Calculated properties

ωB97X-D3(BJ) gives gaseous SnCl3(hfac)⁺ (doublet, cation of: trichloro(hexafluoroacetylacetonato)tin) a Sn Hirshfeld charge of 0.67 e, a Hirshfeld charge per Cl atom of -0.07 e, a Hirshfeld charge of the hexafluoroacetylacetonato ligand of 0.50 e, an integrated spin density on the Sn atom (Hirshfeld partitioning) of 0.01, a Hirshfeld spin population on each Cl atom of 0.00 and a Hirshfeld spin population on the hfac ligand of 0.99.